formula, case, method, remark, adsorption energy penalty vs. the clean surface (positive = weaker binding) [eV]
"adsorbed H atom on O-precovered Mo(110), O precoverage 11.4 × 10¹⁴ cm⁻²", 1.75 nm² cell, optB88-vdW//rev-vdW-DF2, the same calculation in rev-vdW-DF2 missed its lab check on clean surfaces; the layer has a lower arrangement that the search missed; the clean surface's cell may differ in width, 0.28
Ru(cymene)(chd) adsorbed on Ru(0001) precovered with 5.7 NH per nm², "1.59 nm² cell, chd: 1,3-cyclohexadiene, cymene: p-cymene", r2SCAN+rVV10//rev-vdW-DF2, the same calculation in rev-vdW-DF2 missed its lab check on clean surfaces; it binds differently on the clean surface, 0.96
Al(C2H5)3 on Al/Ni-terminated NiAl(110) with preadsorbed Cp (3.0 nm⁻²), 1.64 nm² cell, RPBE//rev-vdW-DF2, the same calculation in rev-vdW-DF2 missed its lab check on clean surfaces; the clean surface's cell may differ in width; it binds differently on the clean surface, 0.08
SiHCl2 adsorbed on Si-terminated tetragonal MoSi2(112) precovered with 4.0 N(CH3)2 per nm², 1.24 nm² cell, optB88-vdW//rev-vdW-DF2, the same calculation in rev-vdW-DF2 missed its lab check on clean surfaces; an adsorbed state may be short-lived, 0.74
"adsorbed Ni(CO)3 on NiSi(111) (mixed Ni/Si termination, 5.2 Si/nm² preadsorbed)", 1.16 nm² cell, rev-vdW-DF2, this method missed its lab check on clean surfaces; an adsorbed state may be short-lived, 0.39
Rh(CH3C(O)CHC(CH2)O)(C2H4)2 adsorbed on Rh(111) precovered with 15.9 Si per nm², 1.57 nm² cell, rev-vdW-DF2, this method missed its lab check on clean surfaces; it binds differently on the clean surface, 0.39
Ir(CH2CHCH2)2 on CH3C-precovered Ir(111) (3.7 CH3C/nm²), 1.61 nm² cell, RPBE//rev-vdW-DF2, the same calculation in rev-vdW-DF2 missed its lab check on clean surfaces; the clean surface's cell may differ in width, 0.89
atomic Cl adsorbed on Si-terminated MnP-type RhSi(011) (axes b < a < c) precovered with 3.8 (Cp) per nm², 1.58 nm² cell, optB88-vdW//rev-vdW-DF2, "the same calculation in rev-vdW-DF2 missed its lab check on clean surfaces; the layer rearranges into a higher form than its reference, and a lower one may exist; the search may have missed a lower arrangement of the layer; the clean surface's cell may differ in width", 0.56